Computed values

We ran r2SCAN meta-GGA on monoclinic Hf₂TaC [C2, No. 5] and found that its ρ is 13.69 g/cm³, its decomposition energy (negative if stable) is 48 meV atom⁻¹, its E_coh is 7.61 eV atom⁻¹ and its electronic density of states at the Fermi level N(E_F) is 0.72 per eV per atom.
In experiments on Mg2C (Fm-3m), the density is 2.503 g/cm³ (cubic). We ran r2SCAN meta-GGA on Mg2C [Fm-3m] and found that its ρ is 2.53 g/cm³ and its E_coh is 3.52 eV atom⁻¹.
When cubic ScBe₄Al [F4̄3m, No. 216] is calculated with r2SCAN meta-GGA, the ρ is 2.58 g/cm³, the E_coh is 3.83 eV atom⁻¹ and the electronic density of states at the Fermi level N(E_F) is 0.317 per eV per atom.
When orthorhombic LiCoSi [Pnma, No. 62] is calculated with r2SCAN meta-GGA, the ρ is 4.79 g/cm³, the decomposition energy (negative if stable) is 161 meV atom⁻¹, the E_coh is 3.86 eV atom⁻¹ and the electronic density of states at the Fermi level N(E_F) is 0.25 per eV per atom.
When Mn5Al2Si3 [P4/m] is calculated with r2SCAN meta-GGA, the ρ is 5.43 g/cm³, the decomposition energy (negative if stable) is 61 meV atom⁻¹, the E_coh is 4.02 eV atom⁻¹ and the electronic density of states at the Fermi level N(E_F) is 0.54 per eV per atom.
We ran r2SCAN+U on trigonal InAl₂TiO₆ [P3̄1m, No. 162] and found that its ρ is 4.21 g/cm³ and its decomposition energy (negative if stable) is 309 meV atom⁻¹.
We ran r2SCAN+rVV10 on orthorhombic GaS₂ [Ima2, No. 46] and found that its ρ is 3.28 g/cm³, its decomposition energy (negative if stable) is 28 meV atom⁻¹ and its E_coh is 3.71 eV atom⁻¹.
When MgCu2Ag [P4mm] is calculated with r2SCAN meta-GGA, the ρ is 7.14 g/cm³, the decomposition energy (negative if stable) is 29 meV atom⁻¹, the E_coh is 3.17 eV atom⁻¹ and the electronic density of states at the Fermi level N(E_F) is 0.29 per eV per atom.